DFT results

Pd substituting for Co in CoNiSi4 (Pmmn) (1 in 4) was studied in r²SCAN, where its lattice parameter a equals 3.808 Å, its lattice parameter b equals 5.362 Å, its length of lattice vector c equals 7.646 Å, its average bond length at the dopant site (8 nearest neighbors) equals 2.439 Å and its ΔV_atom/V_atom equals 3.007 %.

A sheet of CdBr₂ (R3̄m, no. 166) (4-layer-thick film) was studied in HSE06+D3, where its cleavage energy Ecl equals 0.15 J/m^2.

FeSc₅ (P1̄, no. 2) was studied in HSE, where its computed Eg equals 0.00 eV.

Within r²SCAN, Bi₂AgIrO₈ (P2/m, no. 10) is found to have a lattice parameter a of 4.753 Å, a lattice parameter b of 6.964 Å and a length of lattice vector c of 4.788 Å.